Electron transport in ScInO₃ (space group R3̄) was studied in r2SCAN + spin-orbit coupling, where its Seebeck coefficient at 300 K and a carrier concentration of 1e+18 cm⁻³ equals -395 μV K⁻¹, its Seebeck coefficient at 300 K and a carrier concentration of 1e+19 cm⁻³ equals -205 μV K⁻¹ and its Seebeck coefficient at 300 K and a carrier concentration of 1e+20 cm⁻³ equals -65 μV K⁻¹.
Electron transport in MgTi₂O₂(PO₄)₂ (space group P2₁/c) was studied in r2SCAN + spin-orbit coupling (remark: The electrons are so heavy that they may hop rather than move in bands, which the calculation assumes), where its Seebeck coefficient at 300 K and a carrier concentration of 1e+18 cm⁻³ equals -693 μV K⁻¹, its Seebeck coefficient at 300 K and a carrier concentration of 1e+19 cm⁻³ equals -495 μV K⁻¹, its Seebeck coefficient at 300 K and a carrier concentration of 1e+20 cm⁻³ equals -299 μV K⁻¹ and its Seebeck coefficient at 300 K and a carrier concentration of 1e+21 cm⁻³ equals -119 μV K⁻¹.
Electron transport in Ti₃Ni₄Sb₄ (space group I4̄2m) was studied in HSE06 + spin-orbit coupling, where its Seebeck coefficient at 300 K and a carrier concentration of 1e+18 cm⁻³ equals -534 μV K⁻¹, its Seebeck coefficient at 300 K and a carrier concentration of 1e+19 cm⁻³ equals -338 μV K⁻¹, its Seebeck coefficient at 300 K and a carrier concentration of 1e+20 cm⁻³ equals -164 μV K⁻¹ and its Seebeck coefficient at 300 K and a carrier concentration of 1e+21 cm⁻³ equals -55 μV K⁻¹.
Electron transport in KTlO (space group C2/m) was studied in HSE06 + spin-orbit coupling, where its Seebeck coefficient at 300 K and a carrier concentration of 1e+18 cm⁻³ equals -440 μV K⁻¹, its Seebeck coefficient at 300 K and a carrier concentration of 1e+19 cm⁻³ equals -247 μV K⁻¹, its Seebeck coefficient at 300 K and a carrier concentration of 1e+20 cm⁻³ equals -88 μV K⁻¹ and its Seebeck coefficient at 300 K and a carrier concentration of 1e+21 cm⁻³ equals -19 μV K⁻¹.
Within HSE06 + spin-orbit coupling, electron transport in La₄YN₅ (space group I4) is found to have a Seebeck coefficient at 300 K and a carrier concentration of 1e+18 cm⁻³ of -368 μV K⁻¹, a Seebeck coefficient at 300 K and a carrier concentration of 1e+19 cm⁻³ of -182 μV K⁻¹ and a Seebeck coefficient at 300 K and a carrier concentration of 1e+20 cm⁻³ of -53 μV K⁻¹.
Electron transport in spinel Y₂ZnSe₄ was studied in HSE06 + spin-orbit coupling, where its Seebeck coefficient at 300 K and a carrier concentration of 1e+18 cm⁻³ equals -297 μV K⁻¹, its Seebeck coefficient at 300 K and a carrier concentration of 1e+19 cm⁻³ equals -125 μV K⁻¹ and its Seebeck coefficient at 300 K and a carrier concentration of 1e+20 cm⁻³ equals -35 μV K⁻¹.
Electron transport in ScAl₂CON (space group R3̄m) was studied in r2SCAN + spin-orbit coupling (remark: The undoped crystal's own electrons and holes change the coefficient by 10 μV/K or more up to 10¹⁹ per cm³ at 600 K and up to 10²⁰ at 900 K, and the second set's often at heavier doping and lower temperature too. Those values, of which some even have their sign reversed, hang on the gap, and on giving electrons and holes the same relaxation time. r2SCAN usually makes a gap too narrow. HSE06 gives these bands a gap of 1.08 eV), where its Seebeck coefficient at 300 K and a carrier concentration of 1e+18 cm⁻³ equals -627 μV K⁻¹, its Seebeck coefficient at 300 K and a carrier concentration of 1e+19 cm⁻³ equals -431 μV K⁻¹, its Seebeck coefficient at 300 K and a carrier concentration of 1e+20 cm⁻³ equals -240 μV K⁻¹ and its Seebeck coefficient at 300 K and a carrier concentration of 1e+21 cm⁻³ equals -89 μV K⁻¹.
Hole transport in PNF₂ (space group Cmc2₁) was studied in HSE06 + spin-orbit coupling, where its Seebeck coefficient at 300 K and a carrier concentration of 1e+18 cm⁻³ equals 793 μV K⁻¹, its Seebeck coefficient at 300 K and a carrier concentration of 1e+19 cm⁻³ equals 595 μV K⁻¹, its Seebeck coefficient at 300 K and a carrier concentration of 1e+20 cm⁻³ equals 397 μV K⁻¹ and its Seebeck coefficient at 300 K and a carrier concentration of 1e+21 cm⁻³ equals 202 μV K⁻¹.
Within r2SCAN + spin-orbit coupling, electrons in Ba2WS5 (space group I4mm) (remark: The undoped crystal's own electrons and holes change the coefficient by 10 μV/K or more up to 10¹⁸ per cm³ at 600 K and up to 10¹⁹ at 900 K, and the second set's often at heavier doping and lower temperature too. Those values hang on the gap, and on giving electrons and holes the same relaxation time. r2SCAN usually makes a gap too narrow. HSE06 gives these bands a gap of 1.20 eV) is found to have a Seebeck coefficient at 300 K and a carrier concentration of 1e+18 cm⁻³ of -499 μV K⁻¹, a Seebeck coefficient at 300 K and a carrier concentration of 1e+19 cm⁻³ of -303 μV K⁻¹, a Seebeck coefficient at 300 K and a carrier concentration of 1e+20 cm⁻³ of -128 μV K⁻¹ and a Seebeck coefficient at 300 K and a carrier concentration of 1e+21 cm⁻³ of -37 μV K⁻¹.
Hole transport in Pb₂(SeO₄)F₂ (space group C2/c) was studied in HSE06 + spin-orbit coupling, where its Seebeck coefficient at 300 K and a carrier concentration of 1e+18 cm⁻³ equals 593 μV K⁻¹, its Seebeck coefficient at 300 K and a carrier concentration of 1e+19 cm⁻³ equals 395 μV K⁻¹, its Seebeck coefficient at 300 K and a carrier concentration of 1e+20 cm⁻³ equals 197 μV K⁻¹ and its Seebeck coefficient at 300 K and a carrier concentration of 1e+21 cm⁻³ equals 39 μV K⁻¹.
Electron transport in alpha-bismuth arsenate was studied in r2SCAN + spin-orbit coupling, where its Seebeck coefficient at 300 K and a carrier concentration of 1e+18 cm⁻³ equals -570 μV K⁻¹, its Seebeck coefficient at 300 K and a carrier concentration of 1e+19 cm⁻³ equals -373 μV K⁻¹, its Seebeck coefficient at 300 K and a carrier concentration of 1e+20 cm⁻³ equals -190 μV K⁻¹ and its Seebeck coefficient at 300 K and a carrier concentration of 1e+21 cm⁻³ equals -61 μV K⁻¹.
Electrons in SrSi(AsO4)2 (space group C2/m) was studied in r2SCAN + spin-orbit coupling, where its Seebeck coefficient at 300 K and a carrier concentration of 1e+18 cm⁻³ equals -398 μV K⁻¹, its Seebeck coefficient at 300 K and a carrier concentration of 1e+19 cm⁻³ equals -208 μV K⁻¹ and its Seebeck coefficient at 300 K and a carrier concentration of 1e+20 cm⁻³ equals -66 μV K⁻¹.
Within r2SCAN + spin-orbit coupling, electron transport in Tl₂TeCl₆ (space group Fm3̄m) is found to have a Seebeck coefficient at 300 K and a carrier concentration of 1e+18 cm⁻³ of -560 μV K⁻¹, a Seebeck coefficient at 300 K and a carrier concentration of 1e+19 cm⁻³ of -364 μV K⁻¹, a Seebeck coefficient at 300 K and a carrier concentration of 1e+20 cm⁻³ of -179 μV K⁻¹ and a Seebeck coefficient at 300 K and a carrier concentration of 1e+21 cm⁻³ of -57 μV K⁻¹.
Hole transport in Ag₂CdSiSe₂S₂ (space group Fmm2) was studied in r2SCAN + spin-orbit coupling (remark: The undoped crystal's own electrons and holes change the coefficient by 10 μV/K or more up to 10¹⁸ per cm³ at 900 K, and the second set's often at heavier doping and lower temperature too. Those values hang on the gap, and on giving electrons and holes the same relaxation time. r2SCAN usually makes a gap too narrow. HSE06 gives these bands a gap of 1.54 eV), where its Seebeck coefficient at 300 K and a carrier concentration of 1e+18 cm⁻³ equals 550 μV K⁻¹, its Seebeck coefficient at 300 K and a carrier concentration of 1e+19 cm⁻³ equals 354 μV K⁻¹, its Seebeck coefficient at 300 K and a carrier concentration of 1e+20 cm⁻³ equals 174 μV K⁻¹ and its Seebeck coefficient at 300 K and a carrier concentration of 1e+21 cm⁻³ equals 55 μV K⁻¹.
Holes in cubic Na3PSe4 (space group I-43m) was studied in r2SCAN + spin-orbit coupling, where its Seebeck coefficient at 300 K and a carrier concentration of 1e+18 cm⁻³ equals 541 μV K⁻¹, its Seebeck coefficient at 300 K and a carrier concentration of 1e+19 cm⁻³ equals 344 μV K⁻¹, its Seebeck coefficient at 300 K and a carrier concentration of 1e+20 cm⁻³ equals 163 μV K⁻¹ and its Seebeck coefficient at 300 K and a carrier concentration of 1e+21 cm⁻³ equals 54 μV K⁻¹.
Within HSE06 + spin-orbit coupling, electrons in Ba2GaSnAs (space group P21/m) is found to have a Seebeck coefficient at 300 K and a carrier concentration of 1e+18 cm⁻³ of -416 μV K⁻¹, a Seebeck coefficient at 300 K and a carrier concentration of 1e+19 cm⁻³ of -342 μV K⁻¹, a Seebeck coefficient at 300 K and a carrier concentration of 1e+20 cm⁻³ of -160 μV K⁻¹ and a Seebeck coefficient at 300 K and a carrier concentration of 1e+21 cm⁻³ of -36 μV K⁻¹.